Calculated properties

[LC-ωPBE-D3(BJ)/SMD//B3LYP-D4 with no outer waters] the aqueous conversion of [Ru(C2O4)3]³⁻ (octahedral, doublet, ligand bound by 6 carboxyl O) to [Ru(C2O4)3(H2O)]³⁻ (octahedral, doublet, ligand bound by 5 carboxyl O), balanced by liquid water; ligand, in any protonation state: oxalate (remark: not checked against measurements): change in standard Gibbs free energy at 25 °C = 35.3 kJ mol⁻¹
[LC-ωPBE-D3(BJ)/SMD//B3LYP-D4 with no outer waters] aqueous conversion of [Mn(C3H4N2)2(H2O)5]²⁺ (pentagonal bipyramidal, sextet, ligand bound by 2 ring N, protonated at ring N ×2) to [Mn(C3H4N2)2(H2O)4]²⁺ (octahedral, sextet, ligand bound by 2 ring N, protonated at ring N ×2), balanced by liquid water; ligand, in any protonation state: pyrazole (remark: not checked against measurements): change in standard Gibbs free energy at 25 °C = -26.8 kJ mol⁻¹
[r2SCAN-D4/SMD//B3LYP-D4 with no outer waters] the aqueous conversion of [TiO(C2H3O2)2(OH)2]²⁻ (distorted octahedral, singlet, ligand bound by 3 carboxyl O) to [TiO(C2H3O2)2(OH)2(H2O)]²⁻ (octahedral, singlet, ligand bound by 2 carboxyl O), balanced by liquid water; ligand, in any protonation state: acetate (remark: not checked against measurements): change in standard Gibbs free energy at 25 °C = 1.4 kJ mol⁻¹
[ωB97M-V/SMD//B3LYP-D4 with no outer waters] aqueous conversion of [ReO3(C6H5O2)(H2O)] (distorted octahedral, singlet, ligand bound by 1 phenolic O and 1 phenolic OH, protonated at coordinated phenolic O) to [ReO2(C6H4O2)(OH)(H2O)] (octahedral, singlet, ligand bound by 2 phenolic O), balanced by liquid water; ligand, in any protonation state: catecholate (remark: not checked against measurements): change in standard Gibbs free energy at 25 °C = 5.6 kJ mol⁻¹
[PBE0-D3(BJ)/SMD//B3LYP-D4 with no outer waters] aqueous conversion of [Sc(SO4)2(H2O)4]⁻ (pentagonal bipyramidal, singlet, ligand bound by 3 sulfuryl O) to [Sc(SO4)2(H2O)3]⁻ (pentagonal bipyramidal, singlet, ligand bound by 4 sulfuryl O), balanced by liquid water; ligand, in any protonation state: sulfate (remark: not checked against measurements): change in standard Gibbs free energy at 25 °C = -6.5 kJ mol⁻¹
[LC-ωPBE-D3(BJ)/SMD//B3LYP-D4 with no outer waters] aqueous conversion of [Sn(H2PO4)2(OH)2(H2O)2] (octahedral, singlet, ligand bound by 2 phosphoryl O, protonated at phosphoryl O ×4) to [Sn(H2PO4)(H3PO4)(OH)3(H2O)] (octahedral, singlet, ligand bound by 2 phosphoryl O, protonated at phosphoryl O ×5), balanced by liquid water; ligand, in any protonation state: phosphate (remark: not checked against measurements): change in standard Gibbs free energy at 25 °C = 5.3 kJ mol⁻¹
[LC-ωPBE-D3(BJ)/SMD//B3LYP-D4 with no outer waters] aqueous conversion of [Fe(C5H8NO4)(OH)(H2O)3]⁺ (octahedral, sextet, ligand bound by 1 amine N and 1 carboxyl O, protonated at carboxyl O) to [Fe(C5H8NO4)(OH)(H2O)4]⁺ (octahedral, sextet, ligand bound by 1 carboxyl O, protonated at amine N), balanced by liquid water; ligand, in any protonation state: L-glutamate (remark: not checked against measurements): change in standard Gibbs free energy at 25 °C = 17.4 kJ mol⁻¹
[ωB97M-V/SMD//B3LYP-D4 with no outer waters] the aqueous conversion of [Fe(C5H11NO2S)(OH)(H2O)4]²⁺ (octahedral, sextet, ligand bound by 1 carboxyl O, protonated at amine N) to [Fe(C5H11NO2S)(OH)(H2O)3]²⁺ (octahedral, sextet, ligand bound by 1 carboxyl O and 1 thioether S, protonated at amine N), balanced by liquid water; ligand, in any protonation state: L-methioninate (remark: not checked against measurements): change in standard Gibbs free energy at 25 °C = -1.2 kJ mol⁻¹
[LC-ωPBE-D3(BJ)/SMD//B3LYP-D4 with no outer waters] aqueous conversion of [Ce(CH4N2O)(H2O)7]³⁺ (dodecahedral, doublet, ligand bound by 1 carbonyl O) to [Ce(CH4N2O)(H2O)8]³⁺ (capped square antiprismatic, doublet, ligand bound by 1 carbonyl O), balanced by liquid water; ligand, in any protonation state: urea (remark: not checked against measurements): change in standard Gibbs free energy at 25 °C = 5.2 kJ mol⁻¹
[ωB97M-V/SMD//B3LYP-D4 with no outer waters] the aqueous conversion of [Ru(C2H3O2)(OH)3(H2O)2] (octahedral, triplet, ligand bound by 1 carboxyl O) to [Ru(C2H3O2)(OH)3(H2O)] (trigonal bipyramidal, singlet, ligand bound by 1 carboxyl O), balanced by liquid water; ligand, in any protonation state: acetate (remark: not checked against measurements): change in standard Gibbs free energy at 25 °C = -12.1 kJ mol⁻¹
[LC-ωPBE-D3(BJ)/SMD//B3LYP-D4 with no outer waters] aqueous conversion of [Hg(C3H2O4)2(H2O)]²⁻ (distorted seesaw, singlet, ligand bound by 3 carboxyl O) to [Hg(C3H2O4)2(H2O)2]²⁻ (trigonal bipyramidal, singlet, ligand bound by 3 carboxyl O), balanced by liquid water; ligand, in any protonation state: malonate (remark: not checked against measurements): change in standard Gibbs free energy at 25 °C = 17.3 kJ mol⁻¹
[LC-ωPBE-D3(BJ)/SMD//B3LYP-D4 with no outer waters] aqueous conversion of [Pd(SO4)(OH)(H2O)2]⁻ (square planar, singlet, ligand bound by 1 sulfuryl O) to [Pd(SO4)(OH)(H2O)]⁻ (square planar, singlet, ligand bound by 2 sulfuryl O), balanced by liquid water; ligand, in any protonation state: sulfate (remark: not checked against measurements): change in standard Gibbs free energy at 25 °C = 2.6 kJ mol⁻¹
[LC-ωPBE-D3(BJ)/SMD//B3LYP-D4 with no outer waters] aqueous conversion of [Ca(C3H3O4)(H2O)6]⁺ (dodecahedral, singlet, ligand bound by 2 carboxyl O, protonated at carboxyl O) to [Ca(C3H3O4)(H2O)5]⁺ (pentagonal bipyramidal, singlet, ligand bound by 2 carboxyl O, protonated at carboxyl O), balanced by liquid water; ligand, in any protonation state: malonate (remark: not checked against measurements): change in standard Gibbs free energy at 25 °C = 6.6 kJ mol⁻¹
[PBE0-D3(BJ)/SMD//B3LYP-D4 with no outer waters] aqueous conversion of [La(C2H4NO2)2(H2O)5]⁺ (capped square antiprismatic, singlet, ligand bound by 2 amine N and 2 carboxyl O) to [La(C2H4NO2)2(H2O)4]⁺ (dodecahedral, singlet, ligand bound by 2 amine N and 2 carboxyl O), balanced by liquid water; ligand, in any protonation state: glycinate (remark: not checked against measurements): change in standard Gibbs free energy at 25 °C = -4.4 kJ mol⁻¹
[LC-ωPBE-D3(BJ)/SMD//B3LYP-D4 with no outer waters] aqueous conversion of [Mn(H2PO4)2(H2O)4] (octahedral, sextet, ligand bound by 2 phosphoryl O, protonated at phosphoryl O ×4) to [Mn(H2PO4)2(H2O)3] (trigonal bipyramidal, sextet, ligand bound by 2 phosphoryl O, protonated at phosphoryl O ×4), balanced by liquid water; ligand, in any protonation state: phosphate (remark: not checked against measurements): change in standard Gibbs free energy at 25 °C = 12.7 kJ mol⁻¹
[PBE0-D3(BJ)/SMD//B3LYP-D4 with no outer waters] aqueous conversion of [Ba(C4H5O6)(H2O)8]⁺ (tricapped trigonal prismatic, singlet, ligand bound by 1 carboxyl O, protonated at alcohol O ×2 and carboxyl O) to [Ba(C4H5O6)(H2O)6]⁺ (tricapped trigonal prismatic, singlet, ligand bound by 2 alcohol OH and 1 carboxyl O, protonated at carboxyl O and coordinated alcohol O ×2), balanced by liquid water; ligand, in any protonation state: L-tartrate (remark: not checked against measurements): change in standard Gibbs free energy at 25 °C = 9.3 kJ mol⁻¹